Within GGA-PBEsol, platinum nickel palladium silicide (Pt5NiPdSi2) (No. 119) (+0.5% (001) biaxial strain) is found to have an electronic DOS in a window of about ±0.2 eV centered on the Fermi energy of 0.673 states/eV per atom, a strain energy per atom of 0.499 meV per atom and a mean in-plane stress σ_∥ (positive = tensile) of 0.937 GPa. In2AlN2As (No. 8) was studied in r²SCAN, where its E_f equals -0.39 eV atom⁻¹. Within HSE, beryllium calcium oxide (BeCaO2) (No. 122) (+1% (001) biaxial strain) is found to have a calculated E_gap of 6.61 eV. nickel tantalum fluoride (NiTaF6) (No. 123) (P4/mmm ordering, 33% unlike pairs) was studied in LDA (remark: doubtful: it includes the strain energy of another functional's geometry), where its E − E(Fm-3m ordering) equals 325.8 meV per atom. strontium metasilicate (No. 221) (-0.5% (001) biaxial strain) was studied in GGA-PBEsol, where its electron effective mass m* equals 0.33 m₀. Within r²SCAN, Ag2ZnSiO4 (C2/m) is found to have an E_f of -1.54 eV atom⁻¹. Within r²SCAN, Ga2PAs (Cm) (+1% biaxial strain in the (010) plane) (remark: without LO-TO splitting) is found to have a highest optical phonon frequency at Γ of 360 cm-1. Within TPSS, vanadium oxyphosphate (No. 129) is found to have a threshold energy for strong absorption (10 per micrometer) of 2.264 eV, an optical reflectivity at a wavelength of 589 nm of 20.25 %, a n(589 nm) of 2.594, an extinction coefficient κ (λ = 589 nm) of 0.307, a n(193 nm) of 1.648 and an extinction coefficient κ (λ = 193 nm) of 1.365. intermetallic Ta2Mo5Co (No. 47) (cell parameters taken from W2Mo5Co) was studied in HSE, where its calculated E_gap equals 0.00 eV. Within WC, Hf2N (P42/mnm) is found to have a V/N of 15.1 Å³/atom. intermetallic Sc6Ru4FeCo (No. 123) (+3% axial strain in the [100] direction) was studied in AM05, where its magnetic moment per atom equals 0.13 Bohr magnetons per atom. Within HSE, zinc hafnium oxide (ZnHfO3) (No. 161) is found to have a calculated E_gap of 5.43 eV. Within HSE, intermetallic Fe3Co4 (No. 146) is found to have an electronic DOS in a window of about ±0.2 eV centered on the Fermi energy of 0.260 states/eV per atom, a near-E_F spin polarization of -24.69 % and a max. atomic spin moment m_s of 3.146 μB. Within AM05, intermetallic Sc4CoAg3 (No. 123) (+3.6% axial strain in the [001] direction) is found to have an electronic DOS in a window of about ±0.2 eV centered on the Fermi energy of 0.936 states/eV per atom and a max. atomic spin moment m_s of 0.000 μB. C7Cl9N (No. 43) was studied in HSE06+D3(BJ) (remark: doubtful: it includes the strain energy of another functional's geometry), where its E_f equals -0.08 eV atom⁻¹. calcium lanthanum rhodium oxide (CaLa2RhO6) (No. 148) was studied in GGA-PBEsol, where its E_f equals -2.61 eV atom⁻¹. intermetallic Ag4Sn (No. 166) was studied in TM, where its electronic DOS in a window of about ±0.2 eV centered on the Fermi energy equals 0.303 states/eV per atom. barium lutetium bismuth oxide (Ba2LuBiO6) (No. 12) was studied in r²SCAN, where its structural energy difference relative to the R-3 form equals -0.09 meV per atom. SrNiPb2 (Cmcm) was studied in r²SCAN, where its E_f equals -0.35 eV atom⁻¹. zinc-blende beryllium sulphide (No. 216) (-1.5% (111) biaxial strain) was studied in DD-RSH-CAM, where its calculated E_gap equals 4.45 eV. When unstrained BeS (F-43m) is measured, the band gap is 5.5 eV. AgZn5 (Cmmm) (-1.5% uniaxial strain along [010]) was studied in HSE, where its calculated E_gap equals 0.00 eV. Within r²SCAN, indium copper sulfide (InCuS) (No. 166) is found to have a V/N of 22.4 Å³/atom. Hf4Ta4TeSe3 (No. 107) was studied in LDA, where its V/N equals 19.5 Å³/atom. Within BEEF-vdW, Ti3Ni3PtAs4 (Cm) is found to have an electron effective mass m* of 1.41 m₀. Within GGA-PBEsol, sodium tin iodide (Na2SnI4) (No. 65) is found to have an E_f of -1.13 eV atom⁻¹. Within PET-OMAD-S (machine-learned potential), intermetallic Ti3Pt4Bi4 (No. 121) is found to have an E_f of -0.49 eV atom⁻¹. lanthanum nickel arsenide (LaNiAs2) (No. 129) (+2% (001) biaxial strain) was studied in HSE, where its V/N equals 20.9 Å³/atom. Within GGA-PBEsol, platinum nickel germanide (PtNi2Ge4) (No. 166) (+2.4% (0001) biaxial strain) is found to have an electronic DOS in a window of about ±0.2 eV centered on the Fermi energy of 0.350 states/eV per atom, a strain energy per atom of 13.75 meV per atom and a mean in-plane stress σ_∥ (positive = tensile) of 5.946 GPa. Within PBEsol+DMFT, FeCo2Ni9 (P4/mmm) (at 4 GPa) is found to have a largest screened d-shell local moment in the paramagnetic phase of 2.494 μB and a largest instantaneous d-electron local moment of 2.727 μB. TaRh5 (Cmmm) was studied in OFR2, where its calculated E_gap equals 0.00 eV. Within DD-RSH-CAM, LiH3NBr (P21) (on the lattice of LiH3NI) is found to have a calculated minimum direct energy gap of 7.656 eV. GeCl3F3Si (C2/m) was studied in r2SCAN+rVV10 (remark: doubtful), where its hole eff. mass (directional harmonic avg.) equals 1.666 m₀.